Simulation summary

orthorhombic Si2S (No. 63), under an applied pressure of 2 GPa
functional: rVV10
volume: 20.6 Å^3/atom